rev-vdW-DF2 gives the reaction SiCl2* → SiCl* + Cl* on Ru(0001) (remark: not checked against measurements) a reaction energy with each species adsorbed separately of -0.84 eV.
r2SCAN+rVV10 predicts that the reaction MoO2Cl2 → MoO2Cl* + Cl* at a full inhibitor layer of hexamethyldisilazane (bound by SiMe3(NHSiMe3) → SiC3H10N* + SiC3H9*; 1.3 per nm²), less one molecule per cell, on bare Mo(110) (1.54 nm² cell) (remark: not checked against measurements) has a reaction energy with the products still adsorbed, referenced to the separated reactants of -5.55 eV.